Calculated properties

formula & system & functional & remark & Si 2p3/2 binding energy (referenced to the vacuum level of the adsorbate-free surface, calibrated to one measured line) [eV] & Si 2p3/2 BE shift from the substrate signal [eV] & Si 2p3/2 XPS shift due to initial-state effects, measured from the substrate's own peak [eV] & relaxation contribution to the Si 2p3/2 chemical shift with respect to the substrate peak [eV] \\
\hline
Si0.5Ge0.5(100)-(2×1):H with one H per dimer atom & surface Si atom (bonded to Si and Ge, and to 2 O of the adsorbate; level with the adsorbate-free surface's top heavy atom) beside intact adsorbed O3, adsorbate coverage of 0.82 per nm² & r²SCAN ΔSCF on r²SCAN+rVV10 geometries & one random arrangement of the alloy; at best metastable, as a reacted form is lower; a bond of the surface opens & 105.69 & 1.74 & 1.08 & 0.66 \\
adsorbate-free Si(100) with buckled Si-Si dimers in a p(2×2) arrangement & surface Si atom (bonded to 4 Si, and to Si of the adsorbate; 1.7 Å below the adsorbate-free surface's top heavy atom) beside reacted SiCl2 (split into ClSi (on Si) and Cl (on Si)), adsorbate coverage of 0.85 per nm² & r²SCAN ΔSCF on r²SCAN+rVV10 geometries & its lab check passed, but had no case like this; other products may be lower & 104.39 & 0.14 & 0.16 & -0.02 \\